Simulation summary

Compound; Case; Functional; Remark; Result
NH₂/NH-terminated amorphous Si₃N₄ (4.3 NH₂/nm², 4.3 NH/nm²); (diethylamino)trimethylsilane adsorbed, 1.16 nm² cell; r²SCAN+rVV10; "one patch of a glass that a learned potential made; the slab has a lower form"; "shift in the slab cell's dipole moment caused by adsorption (positive end towards vacuum counted as positive) 0.06 e Å; shift in the adsorption energy due to zero-point vibrations 0.04 eV; entropy of adsorption in the harmonic approximation at 250 °C and 1 bar -191 J/(mol K)"
zinc at the Σ5 (310)[001] symmetric tilt grain boundary in fcc rhodium; substituting for Rh 2.3 Å from the boundary plane, one solute atom per 0.91 nm²; r²SCAN; this method missed its lab check; energy of the segregated solute minus that of the solute on a substitutional site in bulk Rh -0.03 eV
Cl-covered Si(001)-2×1, strained by +3.0% in its plane; reaction SiCl2(g) + Cl* → SiCl3* (insertion in a surface bond) at a surface Si atom, 2.51 nm² cell; transition-state theory on r²SCAN+rVV10; not checked against measurements; "log10 of the number of barrier crossings per second per free site from the gas at 1 Torr, 400 °C 0.6; log10 of the number of barrier crossings per second per free site from the gas at 1 Torr, 600 °C 0.8; log10 of the number of barrier crossings per second per free site from the gas at 1 Torr, 800 °C 1.0; log10 of the number of barrier crossings per second per free site from the gas at 1 Torr, 1000 °C 1.2; log₁₀ of the first-order rate constant for reaction from the adsorbed state, in s⁻¹, at 400 °C 9.6; log₁₀ of the first-order rate constant for reaction from the adsorbed state, in s⁻¹, at 600 °C 10.0"
tetragonal P42/nmc phase of HfO₂ in which zirconium replaces 25% of the cations and fills consecutive cation planes normal to the polar phase's a axis one at a time; stress-free, Hf24Zr8O64 cell; r²SCAN+rVV10; -; "density (ρ) 9.462 g/cm³; effective polar phonon wavenumber 157 cm-1"
interstitial hydrogen in amorphous InGaZnO₄ quenched at 3 K/ps; charge -1, as a hydroxyl whose O is bonded to Ga at 1.94 Å, Zn at 2.08 Å, In at 2.46 Å, with the next O 2.0 Å from H; r²SCAN; "a learned potential made the glass; this method's wavenumbers just missed their lab check"; "harmonic wavenumber of the O–H stretching mode 3477 cm-1; length of the O–H bond 0.979 Å; q_Bader(H) 0.58 e"
atomic F adsorbed on Ru(0001) precovered with 3.9 CO per nm²; 1.02 nm² cell; rev-vdW-DF2; -; nearest surface Ru distance from adsorbate F 2.24 Å
amorphous GaZnO_x (Ga/Zn = 1/2); "O vacancy (charge +1; the missing O was bonded to 1 Ga and 3 Zn; nearest metals Ga at 2.0 Å, Zn at 2.1 Å, Zn at 2.3 Å, Zn at 2.4 Å and Zn at 3.5 Å)"; HSE06; "not checked against measurements; a learned potential made the glass"; E(q) − [E(q+1) + E(q−1)]/2 (positive means charge state q is never stable) 0.73 eV
OH-terminated amorphous SiO₂ (4.1 OH nm⁻²); "reaction O-H* + RuCp2 → O-Ru(C5H5)* + CpH (RuCp2 = bis(cyclopentadienyl)ruthenium) at a full inhibitor layer of butylphosphonic acid (bound by BuPO3H2 + OH* → PC4H10O3* + H2O; 3.4 per nm²), less one molecule per cell,, 1.45 nm² cell"; HSE06-D3(BJ)//r²SCAN+rVV10; "not checked against measurements; one patch of a glass that a learned potential made; the slab has a lower form"; reaction energy before product desorption, relative to the separated reactants 0.95 eV